Calculated properties

N3H12NaLiAl7SnF30 (P1) | DFT-HSE06 | average volume per atom 10.6 A^3/atom
hcp Ti | DFT-r2SCAN | net spin moment 0.00 Bohr magnetons per atom
GaCu5O4 (C2) | DFT-r2SCAN | average volume per atom 13.5 A^3/atom
Cu4BaN2 (P-1) | DFT-r2SCAN | average volume per atom 14.8 A^3/atom
Bi3RhZrIr3O14 (R-3m) | DFT-r2SCAN | crystallographic density D_x 10.09 g/cc | E_coh per atom 5.01 eV/atom | DOS at the Fermi level 0.363 per eV per atom
BiIn2Sb (Cmmm), (221) surface | r2SCAN+rVV10 (remark: perhaps lowered by a distortion) | surface energy per unit area 0.40 J/m²
Ca4P2Se (I-42d) | DFT-r2SCAN | formation energy from the elements -1.63 eV/atom
Li2CrNbO4 (P63/mmc) | DFT-r2SCAN | average volume per atom 9.1 A^3/atom
CrTiGe (Pnma) | DFT-r2SCAN | crystallographic density D_x 6.29 g/cc | decomposition energy ΔE_d (compound minus competing phases) 5 meV atom⁻¹ | E_coh per atom 4.46 eV/atom | DOS at the Fermi level 0.53 per eV per atom
Fe2SrO5 (C2/m) | r2SCAN+U | largest atomic magnetic moment 3.76 μB | net magnetization 0.12 T | Fermi-level spin polarization magnitude 83 % | energy advantage of parallel spin alignment over the best alternative arrangement -155 meV per magnetic atom
MnGeTe2 (Pmn21) | r2SCAN+rVV10 | formation energy from the elements -0.28 eV/atom
InAlAs2 (Pna21) | DFT-r2SCAN | elastic shear modulus 36 GPa | Young's modulus (Y) 91 GPa